Simulation summary

According to WC, LiScNiGe (F-43m) (remark: doubtful) has a conduction-band effective mass of 0.83 m0.